Formula	Space group	System	Functional	Remark	Calculated band gap [eV]	lab value
CsCl-type CdO	-	at 6 GPa	HSE06	-	0.00	CdO (phase not stated) at ambient pressure: band gap 0.84 eV (low-temperature data where available)
MoTe2F	R-3m	on the lattice of CrTe2F	r2SCAN	-	0.00	-
C5H8S3	C2/c	-	DD-r²SCANH	-	4.91	-
YSbO4	I41/amd	-	DD-r²SCANH	-	5.36	-
Ti5Al11	P4mm	+1.2% uniaxial strain parallel to [110]	HSE06	-	0.00	-
TaMnIr2	Pmmm	-	PBEsol	not the ground state	0.00	-
Nb5Pd	P4/mmm	-	WC	-	0.00	-
Ge2TeSe6	C2/m	ε_biax = +1.6% in the (010) plane	HSE06	-	0.00	-
Co2NiCu5	C2/m	-	v2-sregTM	-	0.00	-
HfSnS2Te2	P-3m1	+2% biaxial strain in (0001), no Poisson relaxation	HSE06+D3(BJ)	-	0.00	-
Cs2PdF6	Fm-3m	-	HSE06	-	4.66	-
Lu2GeTe	I-42d	-	HSE06	-	0.92	-
GeBiTe3	R-3	cell parameters taken from GeSbTe3	HSE06+D3(BJ)	-	0.59	-
La2NiGaO6	C2/m	spins alternating (001) planes	r2SCAN	-	0.46	-
PSb2Te4	R-3m	-	LDA	-	0.00	-
In2PbZrO6	R3	on the lattice of Sc2PbZrO6	HSE06	-	3.82	-
rock salt NpSb	-	-	HSE06	-	0.00	-
Sc3IrZn2	I4/mmm	ε_biax = +2% in the (001) plane	BEEF-vdW	-	0.00	-
NaLi2AcP2	P-3m1	-1.6% uniaxial strain parallel to [0001]	PBEsol	-	0.82	-
CdZn5S5Se	P3m1	-	LDA	-	1.13	-
GaBN2	Aem2	at 4 GPa	r²SCAN+rVV10	-	2.80	-
Pd5Ag2Te	I4mm	+1.2% uniaxial strain parallel to [001]	HSE06	-	0.00	-
TaV2C2	Immm	-	HSE06	-	0.00	-
Ag4SnSiS6	Cm	-	PBEsol	-	0.00	-